Relaxed structures from a DFT study of the gas-phase protolysis Cu(iPr-amd) + HN(CH3)2 → Cu(N(CH3)2) + HiPr-amd; HiPr-amd: N,N'-diisopropylacetamidine, iPr-amd: N,N'-diisopropylacetamidinate

They can include metastable forms and fragments. Learned potentials proposed many of the starting structures.

The reactants' complex (10 C, 1 Cu, 24 H and 3 N atoms, singlet), relaxed in ωB97X-D3(BJ):
38
pbc="F F F"
Cu 0.353 -0.478 1.142
C -1.001 -0.381 -2.683
H -0.219 -0.885 -3.269
H -1.895 -1.024 -2.708
H -1.248 0.563 -3.182
C -0.553 -0.172 -1.247
N -0.115 -1.225 -0.529
C 0.119 -2.54 -1.094
H -0.597 -2.742 -1.912
C 1.539 -2.663 -1.661
H 1.72 -1.91 -2.444
H 1.724 -3.662 -2.092
H 2.273 -2.488 -0.857
C -0.121 -3.594 -0.013
H -1.15 -3.525 0.372
H 0.049 -4.614 -0.395
H 0.567 -3.422 0.833
N -0.579 0.979 -0.624
C -1.124 2.181 -1.226
H -0.843 2.269 -2.295
C -2.656 2.209 -1.136
H -3.073 3.143 -1.548
H -2.966 2.123 -0.081
H -3.1 1.363 -1.683
C -0.524 3.395 -0.512
H -0.879 4.341 -0.951
H -0.809 3.383 0.554
H 0.575 3.371 -0.573
C 1.579 -0.454 3.798
H 1.816 0.099 4.725
H 0.979 -1.34 4.046
H 2.519 -0.791 3.34
N 0.846 0.385 2.836
H -0.046 0.639 3.251
C 1.568 1.634 2.523
H 2.53 1.383 2.054
H 1.762 2.231 3.433
H 0.98 2.22 1.805
